| Crystal | Symmetry | Case | Method | Remark | Surface energy per unit area [J/m²] |
|---|---|---|---|---|---|
| Cs2Rb2HgBi2 | R-3m | (11-20) surface, 9.5 Å film | PBEsol | - | 0.21 |
| AlAgMg6(100) surface | No. 139 | 6.7 Å slab | r2SCAN | - | 0.82 |
| Zr2ZnAl | Amm2 | (010) surface, 6.7 Å film | r²SCAN+rVV10+SOC | doubtful: it includes the strain energy of another functional's geometry | 1.95 |
| Sc3Y2(110) surface | No. 139 | 4.8 Å slab | AM05 | doubtful: it includes the strain energy of another functional's geometry | 1.18 |
| AlZnIr2(110) surface | No. 225 | 12.7 Å slab | WC | doubtful: it includes the strain energy of another functional's geometry | 2.34 |
| Ga2Au2HfLa(11-20) surface | No. 187 | 8.9 Å slab | MACE-MPA-0 (machine-learned potential) | - | 1.17 |
| W4B3(010) surface | No. 12 | 7.7 Å slab | HSE06 | doubtful: it includes the strain energy of another functional's geometry | 3.80 |
| Sc3AuIn2 | P4/mmm | (101) surface, 12.7 Å film | r2SCAN | - | 1.32 |
| GaNiV(110) surface | No. 107 | 15.1 Å slab | r²SCAN+rVV10 | - | 2.25 |
| SrSiV2O8(11-20) surface | No. 147 | 7.9 Å slab | BEEF-vdW | doubtful: it includes the strain energy of another functional's geometry | 2.23 |
| AgY4(101) surface | No. 139 | 6.9 Å slab | WC | doubtful: it includes the strain energy of another functional's geometry | 1.14 |
| AgAl5 | P-3m1 | (10-10) surface, 12.4 Å film | r²SCAN+SOC | - | 0.98 |